Calculated properties

We ran DFT-r2SCAN on the (123) Al<sub>2</sub>CuPN<sub>4</sub> surface (I-4) (remark: may be polar) and found that its surface energy σ is 2.47 J m⁻².
We ran DFT-r2SCAN on Zr<sub>8</sub>B<sub>5</sub>AsN<sub>4</sub> (P6<sub>3</sub>/mmc) and found that its shear elastic modulus is 148 GPa and its tensile modulus is 363 GPa.
We ran r2SCAN+U+rVV10 on the (010) surface of LiCuO2 (Pmmn) and found that its surface energy σ is 0.29 J m⁻².
We ran optB86b-vdW on orthorhombic tin monoselenide (Pnma) and found that its magnetic moment per atom is 0.00 μ_B/atom.
When Th2PO2 (P-3m1) is calculated with DFT-PBEsol, the V/N is 18.3 Å³/atom.
When Ga<sub>3</sub>Li<sub>3</sub>SiTe<sub>4</sub>Se<sub>4</sub> (P2) is calculated with r2SCAN+rVV10, the magnetic moment per atom is 0.00 μ_B/atom.
We ran DFT-r2SCAN on anti-K2NiF4-type Ba<sub>4</sub>Sb<sub>2</sub>O and found that its magnetic moment per atom is 0.00 μ_B/atom.
When Cs2ZnTe2 (P42/mcm) is calculated with r2SCAN+rVV10, quasi-harmonic to first order, the average linear CTE at 300 K (r2SCAN) is 23.7 ppm/°C, the r2SCAN Grüneisen parameter γ at 300 K is 1.16, the constant-volume thermal pressure coefficient at 300 K from the r2SCAN functional is 1.13 MPa/K, the linear thermal expansion coefficient along the a axis at 300 K (r2SCAN) is 27.9 ppm/°C, the linear thermal expansion coefficient along the b axis at 300 K (r2SCAN) is 27.9 ppm/°C and the c-axis CTE at 300 K (r2SCAN) is 15.4 ppm/°C.
We ran DFT-HSE06 on Ti<sub>8</sub>La<sub>7</sub>Sb<sub>8</sub>AsO<sub>48</sub> (P3) and found that its V/N is 13.6 Å³/atom.
We ran DFT-HSE06 on HfCaN<sub>2</sub> (R-3m) and found that its theoretical bandgap energy is 1.45 eV.
When Ti5Ta2Si2N10 (R-3m) (no spin) is calculated with DFT-r2SCAN, the V/N is 10.1 Å³/atom.
When TiSe2S (P21/m) is calculated with DFT-r2SCAN, the V/N is 22.7 Å³/atom.
We ran HSE06 with spin-orbit coupling on Al<sub>2</sub>Be<sub>3</sub>C<sub>3</sub> (Cm) and found that its difference between the direct and fundamental band gaps (HSE06+SOC) is 0.19 eV and its SOC-induced band gap narrowing (HSE06) is 0.00 eV.
We ran DFT-r2SCAN on Sc4SiON2 (P63/mmc) and found that its magnetic moment per atom is 0.00 μ_B/atom.
When W<sub>3</sub>Ba<sub>4</sub>TeO<sub>16</sub> (P-4) is calculated with DFT-r2SCAN, the formation energy from the elements is -2.63 eV atom⁻¹.
When gallium triiodide (Cmc2<sub>1</sub>) is calculated with DFT-r2SCAN, the theoretical density is 4.16 g/cc, the formation energy with respect to competing phases is 19 meV/atom and the atomization energy per atom is 2.21 eV atom⁻¹. Measurements on GaI3 (monoclinic, P21/c) find a density of 4.5 g/cm³ (298 K). Measurements on GaI3 (phase not stated) find a cohesive energy of 2.15 eV per atom (heats of formation).